Computed values

compound & symmetry & functional & Bader volume averaged over K sites [Å³] & Bader volume averaged over C sites [Å³] & Bader volume averaged over P sites [Å³] & Bader volume averaged over O sites [Å³] & Bader volume averaged over N sites [Å³] & Bader volume averaged over H sites [Å³] \\
\hline
triclinic C$_{2}$H$_{5}$KN$_{3}$O$_{3}$PS$_{2}$ & P$\bar{1}$ & r²SCAN+rVV10 & 21.1 & 4.1 & 6.7 & 18.5 & 14.4 & 2.3 \\